{"formula": "amorphous InGaZnO4", "case": "O atom (bonded to 2 In and 2 Ga; 2.88 Å from the defect) at interstitial H (charge -1; as a hydroxyl; nearest metals In at 2.6 Å, Zn at 2.6 Å, Ga at 2.7 Å, In at 2.7 Å and In at 2.7 Å)", "xc": "DFT-r2SCAN", "remark": "not checked against measurements; a learned potential made the glass; metals trap two of the electrons, and in HSE06 such forms are almost never as stable as charge +1; without the cell's charged background, about 0.2 eV higher per unit of positive charge; with the core hole its sign may differ", "initial-state O 1s binding energy relative to the average for oxygen in the defect-free film [eV]": -0.41, "initial-state O 1s core-level shift (CLS) from the same atom's binding energy in the pristine structure [eV]": -0.05}